Calculated properties

Compound	Symmetry	Method	Calculated band gap [eV]
NiPtCu6	#123	HSEsol	0.00